Calculated properties

At the harmonic transition-state theory on rev-vdW-DF2 level, the reaction MoO(OH)I2* → MoO2I2* + H* on Mo(321) (remark: this method missed its lab check on barriers; the barrier may be far too high, as the path may not begin at the reactant's lowest pose) shows a log10 of the site-normalized backward rate constant in s⁻¹ at unit coverages, 300 °C of 0.3.